Calculations on the (100) surface of TaSiAs (P4/nmm) (7.0 Å film) with LDA yield a workfunction of 4.75 eV.